{"formula": "ZnRb2H4", "sg": "Pnma", "case": "Li at an interstitial site", "xc": "r2SCAN with HSE06 band edges", "unpaired electrons (charge +1)": 0.00, "unpaired electrons (charge 0)": 1}
{"formula": "α-quartz silicon dioxide", "case": "Ge substituting for Si next to S substituting for O", "xc": "HSE06", "transition level above valence band (+1/0) [eV]": 1.33, "transition level below conduction band (+1/0) [eV]": 6.45, "transition level above valence band (0/-1) [eV]": 6.84, "transition level below conduction band (0/-1) [eV]": 0.94}